Formula & Case & Functional & Remark & Result \\
\hline
Cl-modified Si(100) (13.5 Cl atoms/nm² added to the clean p(2×2) buckled-dimer surface) & recoil ejection of Cl from the surface, outward normal impulse on an outermost chlorine atom bound to 1 surface silicon atom, 1.18 nm² simulation cell at 0 K & r2SCAN molecular dynamics & not checked against measurements & residual outward E$_{k}$ of escaped Cl (est., E$_{recoil}$ = 5.748 eV) 0.08 eV; residual outward E$_{k}$ of escaped Cl (est., E$_{recoil}$ = 6.39 eV) 1.03 eV \\
Cl-terminated Si$_{0.5}$Ge$_{0.5}$(100)-(2×1) (one Cl per dimer atom) & recoil ejection of Cl from the surface, kick 50° from the outward normal at a random open azimuth to the Cl atom, which has 1 Cl-Ge bond to the surface and is outermost, 1.22 nm² cell at 0 K & r2SCAN molecular dynamics & not checked against measurements & residual outward E$_{k}$ of escaped Cl (est., E$_{recoil}$ = 5.251 eV) 0.13 eV; residual outward E$_{k}$ of escaped Cl (est., E$_{recoil}$ = 5.54 eV) 0.28 eV; residual outward E$_{k}$ of escaped Cl (est., E$_{recoil}$ = 8.207 eV) 1.55 eV \\
Cl/W(110) at a coverage of 7.1 atoms/nm² & recoil ejection of Cl from the surface, PKA: outermost Cl with 3 Cl–W bonds to the surface, direction: outward normal, cell: 0.85 nm², temperature: 0 K & r2SCAN molecular dynamics & not checked against measurements & residual outward E$_{k}$ of escaped Cl (est., E$_{recoil}$ = 5.921 eV) 1.81 eV \\